First-principles data

Y3Cu2In3 (P-62m), (10-10) surface, 12.9 Å film by r²SCAN => electron work function 3.42 eV
Pt2NiIn4 (10-11) (R-3m), 10.9 Å film by LDA => electron work function 4.22 eV
Ag2Cu4Al (11-20) (R3m), 6.8 Å film by GGA-PBEsol => electron work function 4.36 eV
Co2AlSi (110) (P4/mmm), 3.8 Å film by GGA-PBEsol => electron work function 4.85 eV